According to r2SCAN+rVV10, C2/m Y₂Si₂O₇(110) with a Fm3̄m Al(100) overlayer has a minimum interfacial distance of 1.89 Å and an interface dipole (ID) of 1.49 eV.

At the r2SCAN+rVV10 level, P6₃mc AlN(112̄0) with a Pm3̄m TmMg(110) overlayer shows a minimum interfacial distance of 2.23 Å and an interface dipole (ID) of 0.313 eV.

At the r2SCAN+rVV10 level, I4/mmm Ba₄Sb₂O(001) with a Fm3̄m Al(100) overlayer shows a minimum interfacial distance of 2.74 Å and an interface dipole (ID) of 1.23 eV.

At the r2SCAN+rVV10 level, Fd3̄m ZnGa₂O₄(100) with an Im3̄m Fe(100) overlayer shows a minimum interfacial distance of 1.90 Å and an interface dipole (ID) of -1.36 eV.